r2SCAN+rVV10 run on ferroelectric o-phase (Pca21) Hf0.5Zr0.5O2 (001) layer between two grounded W (110) contacts, 8 cation planes thick, ordered alloy, bcc W strained to fit the film, single domain, polarization counted from cubic fluorite, with Ga in place of all the outermost cations and 1/2 O removed for each outermost cation at its top interface, polarized toward the top interface, at the interface that the polarization points toward (remark: not checked against measurements; an interface reacted) finished: distance from the film's outermost cations to the electrode's first plane = 2.33 Å, buckling of the electrode's first plane = 0.29 Å, Bader charge of the nearer half of the electrode = 3.61 e/nm², mean Bader charge of the film's outermost O = -1.10 e, greatest height of the film's O beyond its outermost cations = 1.12 Å
r2SCAN+rVV10 run on β-Si3N4(0001) with respective NH2 and NH surface densities of 6.0 and 6.0 nm⁻², reaction N-AlMe(OiPr)* + N2H4 → N-Al(OiPr)(NHNH2)* + CH4 (co-reactant's ligand exchange; following N-H* + AlMe2(OiPr) → N-AlMe(OiPr)* + CH4; the grafted Al is bonded to one N and two NH2 of the surface), 1.50 nm² surface cell finished: zero-point correction to the activation barrier (from the adsorbed state) = -0.15 eV, zero-point correction to the transition-state energy (relative to the separated reactants) = -0.10 eV, zero-point correction to the adsorption energy before reaction = 0.05 eV, zero-point correction to the reaction energy (from the separated reactants to the separated products) = -0.03 eV
r2SCAN+rVV10 in VASP run on AsH3 adsorbed on hydroxylated monoclinic HfO2(-111), with 2.3 terminal OH, 2.3 bridging OH and 2.3 H2O per nm², 0.76 intact molecules per nm² (remark: not checked against measurements) finished: adsorption energy (negative if bound) = -0.56 eV
rev-vdW-DF2 run on CH2 on acac-precovered Ir(111) (3.1 acac/nm²), 1.61 nm² cell, acac: acetylacetonate (remark: this method missed its lab check on clean surfaces; the layer rearranges into a lower form than its reference; the layer has a lower arrangement that the search missed; the search may have missed a lower arrangement of the layer) finished: formation energy (against CH4(g) and H2(g)) = 0.98 eV